First-principles data

Compound, Symmetry, System, Method, Work function [eV], measured
(11-20) hcp rhenium surface, P63/mmc, 6.9 Å thick film, PBE, 4.64, "work function = 5.08 eV (single crystal, (11-20) face, clean surface, field emission)"
(100) MnP-type nickel germanide surface, -, 10.6 Å thick film, PBE, 4.66, -
yttrium nickel borocarbide (YNi2B2C), I4/mmm, "(100) surface plane, 3.5 Å thick film", r²SCAN, 4.26, -
(0001) W3Re surface, R-3m, 4.5 Å thick film, PBEsol, 4.13, -